compound	functional	remark	result
a single Rh adatom at a B step (with a triangular microfacet), with Ge in every second site of its edge, of Rh(111)	DFT (PBEsol)	the adatom is metastable, as it's lower once it enters or rearranges the surface; the added element's arrangement is assumed	distance to the nearest Ge atom (at the step's foot) 2.39 Å; Bader charge (at the step's foot) -0.12 e; magnitude of its Hirshfeld spin moment (at the step's foot) 0.00 μB
a single Ru adatom on Cu(111) with Ge in a quarter of its top layer	r²SCAN+rVV10	functionals disagree on its spin; the added element's arrangement is assumed	distance to the nearest Ge atom (at its lowest site) 2.31 Å; height above the clean surface's outermost atom (at its lowest site) 1.59 Å; Bader charge (at its lowest site) -0.05 e; magnitude of its Hirshfeld spin moment (at its lowest site) 2.03 μB